First-principles data

Crystal  Space group  Case  Method  Remark  Formation energy [eV]
Y3AgIn5  P31m  neutral In-site vacancy (12-fold site), 27-atom cell, chemical potentials of the pure elements  vdW-DF  doubtful: it includes the strain energy of another functional's geometry  0.5
Mo10Si5P  C2  neutral Mo-site vacancy (6-fold site), 32-atom cell, chemical potentials of the pure elements  LDA  doubtful: it includes the strain energy of another functional's geometry  1.5